crystal	space group	functional	frequency of the strongest IR mode [cm^-1]	integrated molar absorption coefficient of the strongest IR band [km/mol]	total infrared intensity [km/mol]	maximum polar LO phonon wavenumber [cm^-1]
Y4N2Se2S	C2/m, #12	r²SCAN	580	3193	8662	694